Calculated properties

- IrTi5 (C2/m): r²SCAN ρ_calc 7.39 g/cc, E_hull (compound itself excluded from the hull) -10 meV per atom, E_coh per atom 5.51 eV per atom, total density of states (TDOS) at EF 0.97 per eV per atom
- Ca3O12SrTi4 (Pm): HSE06 computed E_gap 3.9 eV
- Se6Ta2V (C2/m), non-spin-polarized: r2SCAN+rVV10 average volume per atom 22 Å³ per atom
- Ag2GeHgS3Te (P1): r2SCAN+rVV10 magnetic moment 0.0 μB/atom
- KS3TlZr (P21/m): HSE06 with spin-orbit coupling HSE06 direct–fundamental gap difference including SOC 0.08 eV, spin–orbit lowering of the HSE06 gap Eg 0.01 eV
- Al2CN2Ti5 (R3m), (01-12) surface plane: r²SCAN γ_surf 1.9 J/m²
- Bi2O5Ti (Cmc21), (110) surface plane: r2SCAN+rVV10 (remark: about 0.4 eV less on a face of like energy) ionisation potential from a semi-local functional 5.71 eV, CBM depth below vacuum (semi-local functional) 2.56 eV
- Ga3O7SmSr (Cmm2): HSE06 ρ_calc 5.51 g/cc, E_hull (compound itself excluded from the hull) 9 meV per atom